Q: What does r²SCAN give for GaMn4Nb4Ni4Tl3 (space group #215) (remark: not the ground state)?
A: The magnetic moment is 0.71 μ_B/atom.

Task: estimate the optB88-vdW+SOC result for Fe2CoMn3 (space group P2/m) (on the lattice of Fe2CoPt3).
Answer: magnetic moment 2.82 μ_B/atom

Task: estimate the v2-sregTM result for the Mn-Ni-Pd-Cu compound Mn2Ni2PdCu (space group #139) (I4/mmm atomic arrangement with 67% mixed pairs).
Answer: magnetic moment 1.53 μ_B/atom

Task: estimate the PBEsol+SOC result for the Mn-Fe-Pt-Co compound MnFePtCo (space group #44).
Answer: magnetic moment 0.00 μ_B/atom

Q: What does MS-PBEl give for the W-Mo-Co-Al compound WMoCo3Al3 (space group #25)?
A: The magnetic moment is 0.64 μ_B/atom.

Q: What does PBEsol give for the Ti-Au-Zn compound TiAu4Zn3 (space group #139) (remark: doubtful)?
A: The magnetic moment is 0.12 μ_B/atom.

Task: estimate the TASK result for the Co-Ni-Ag compound CoNi4Ag3 (space group #65).
Answer: magnetic moment 0.55 μ_B/atom

Task: estimate the BEEF-vdW result for the Mn-Ru-Zn-Ga compound MnRuZnGa (space group #216) (magnetic configuration: parallel).
Answer: magnetic moment 0.83 μ_B/atom